First-principles data

PBE gives Sn2TeSe [P4/mmm] (remark: doubtful) a G_Hill of 27.49 GPa, an E_VRH of 68.52 GPa, a mixing energy relative to SnTe and SnSe in the Fm-3m structure of 29.62 meV per atom, a Poisson's ratio (Voigt–Reuss–Hill average) of 0.246, a polycrystalline longitudinal elastic wave velocity vl of 3.670 km s⁻¹ and a polycrystalline transverse sound velocity of 2.129 km s⁻¹.
MACE-MPA-0+D3(BJ) (machine-learned potential) predicts that InGaSc2O6 [Cm] has a G_Hill of 44.67 GPa, an E_VRH of 119.4 GPa, a maximum zone-centre phonon frequency ω_max of the modelled cell of 685.8 cm^-1, a Poisson's ratio (Voigt–Reuss–Hill average) of 0.336, a polycrystalline longitudinal elastic wave velocity vl of 6.135 km s⁻¹ and a polycrystalline transverse sound velocity of 3.047 km s⁻¹.
PBE gives tetragonal SrCaAsBr [P4/mmm] a G_Hill of 22.94 GPa, an E_VRH of 57.06 GPa, an elastic stiffness c11 of 63.04 GPa, an elastic stiffness c12 of 30.87 GPa, an elastic stiffness c13 of 9.35 GPa and an elastic stiffness c33 of 111.0 GPa.
MACE-MPA-0 (machine-learned potential) gives monoclinic CdHg2Zn3Se6 [Cm] a G_Hill of 16.74 GPa, an E_VRH of 44.79 GPa, a Poisson's ratio (Voigt–Reuss–Hill average) of 0.338, a polycrystalline longitudinal elastic wave velocity vl of 3.362 km s⁻¹, a polycrystalline transverse sound velocity of 1.663 km s⁻¹ and a ΘD (elastic) of 185.1 K.
PBE predicts that rhombohedral TiSnSi8C10 [R3m] (remark: doubtful) has a G_Hill of 130.5 GPa, an E_VRH of 319.6 GPa, an elastic stiffness c11 of 410.5 GPa, an elastic stiffness c12 of 100.3 GPa, an elastic stiffness c13 of 64.10 GPa and an elastic stiffness c33 of 460.6 GPa.
r2SCAN predicts that chalcopyrite copper aluminium diselenide has a G_Hill of 31.52 GPa, an E_VRH of 82.50 GPa, an elastic stiffness c11 of 97.73 GPa, an elastic stiffness c12 of 56.92 GPa, an elastic stiffness c13 of 59.70 GPa and an elastic stiffness c33 of 99.79 GPa.
MACE-MPA-0 (machine-learned potential) gives LiGaAsI [R3m] a G_Hill of 14.95 GPa, an E_VRH of 38.65 GPa, an elastic stiffness c11 of 64.73 GPa, an elastic stiffness c12 of 22.32 GPa, an elastic stiffness c13 of 16.55 GPa and an elastic stiffness c33 of 44.72 GPa.
PBE gives tetragonal ordered InP0.5Sb0.5 [P-4m2] (remark: doubtful) a G_Hill of 21.43 GPa, an E_VRH of 55.60 GPa, an elastic stiffness c11 of 74.36 GPa, an elastic stiffness c12 of 27.94 GPa, an elastic stiffness c13 of 34.71 GPa and an elastic stiffness c33 of 68.58 GPa.
PET-OMAD-S (machine-learned potential) predicts that orthorhombic ordered Hf0.5Ti0.5Si2 [Amm2] has a G_Hill of 94.46 GPa, an E_VRH of 229.1 GPa, a Poisson's ratio (Voigt–Reuss–Hill average) of 0.213, a polycrystalline longitudinal elastic wave velocity vl of 6.416 km s⁻¹, a polycrystalline transverse sound velocity of 3.876 km s⁻¹ and a ΘD (elastic) of 518.3 K.
PET-OMat-S+D3(BJ) (machine-learned potential) gives monoclinic ordered BiSbS1.5Te0.25Se1.25 [Pm] a G_Hill of 17.05 GPa, an E_VRH of 43.53 GPa, a maximum zone-centre phonon frequency ω_max of the modelled cell of 250.6 cm^-1, a mixing energy relative to Bi2Sb2S3Se3 and Bi2Sb2S3Te3 in the Cm structure of 7.244 meV per atom and a Poisson's ratio (Voigt–Reuss–Hill average) of 0.276.
SevenNet-l3i5+D3(BJ) (machine-learned potential) gives monoclinic ordered Ge0.75Si0.25O2 [C2/m] a G_Hill of 140.8 GPa and an E_VRH of 352.2 GPa.
rSCAN gives Pb2TeS [P4/mmm] a G_Hill of 28.29 GPa, an E_VRH of 71.28 GPa, a Poisson's ratio (Voigt–Reuss–Hill average) of 0.260, a polycrystalline longitudinal elastic wave velocity vl of 3.364 km s⁻¹, a polycrystalline transverse sound velocity of 1.916 km s⁻¹ and a ΘD (elastic) of 202.0 K.